DFT results

crystal, system, method, remark, result
gaseous TaCl3(OiPr)2, name: trichlorodiisopropoxotantalum, ωB97M-V without VV10//ωB97X-D3(BJ), -, μ 4.55 D
gaseous RhH(C2H4)(PH2)Cp, -, ωB97X-D3(BJ), -, dipole moment μ 2.82 D
gaseous C12H28GeN2O2Se (SMILES CC1(C)C[N+](C)(C)[Ge-]2([Se-])([O]1)[O]C(C)(C)C[N+]2(C)C), "from the crystal with space group P21/c, 4 formula units per primitive cell", rev-vdW-DF2, -, dipole moment μ 4.62 D; mean distance between bonded germanium and selenium atoms 2.250 angstrom; mean distance between bonded germanium and oxygen atoms 1.839 angstrom; mean distance between bonded germanium and nitrogen atoms 2.215 angstrom
gaseous Mo(HCOO)CpCl2, -, ωB97X-D3(BJ), -, dipole moment μ 6.21 D
gaseous Cr(C9H10O)(CO)3 (C9H10O has SMILES CC1COc2ccccc21), "from the crystal with space group C2/c, 8 formula units per primitive cell", rev-vdW-DF2, -, dipole moment μ 6.37 D; mean distance between bonded chromium and carbon atoms 2.091 angstrom
gaseous triplet RhH2(NH2)(PF3)3, -, ωB97X-D3(BJ), "a species has a lower, rearranged form; a species is a high-lying triplet, not what would really form", dipole moment μ 3.42 D
gaseous CrO2(NEtMe)2, name: bis(ethylmethylamido)dioxochromium, ωB97M-V without VV10//ωB97X-D3(BJ), -, μ 4.26 D
gaseous Fe(C19H33)(C5H5) (C19H33 has SMILES CCCCCCCCCCCCCCc1ccc[cH-]1), "from the crystal with space group C2/c, 4 formula units per primitive cell", rev-vdW-DF2, -, dipole moment μ 0.46 D; mean distance between bonded iron and carbon atoms 2.034 angstrom
gaseous Hf(CH2SiH2CH2SiH2(cyclo[CHCHCHCHC(CH3)]))(MeCp)(CH3)2, -, ωB97X-D3(BJ), -, dipole moment μ 1.62 D
gaseous Pt(CH3CH2O)(CH3)(CO)2, -, ωB97X-D3(BJ), -, dipole moment μ 1.75 D
gaseous MoO(CH3)4, -, ωB97X-D3(BJ), -, dipole moment μ 2.45 D
gaseous BMe2(OPh), name: dimethyl(phenoxy)borane, ωB97M-V without VV10//ωB97X-D3(BJ), -, μ 1.02 D
gaseous W((CH3)3CN)2(N(CH3)2)(NH2NH), -, ωB97X-D3(BJ), -, dipole moment μ 1.49 D
gaseous Al(CH3C(O)O)(CH3)2, -, ωB97X-D3(BJ), -, dipole moment μ 2.22 D
gaseous IrH(CH2CHCH2)I(CO)3, -, ωB97X-D3(BJ), -, dipole moment μ 3.84 D
gaseous PdF(hfac), name: fluoro(hexafluoroacetylacetonato)palladium, ωB97M-V without VV10//ωB97X-D3(BJ), -, μ 3.24 D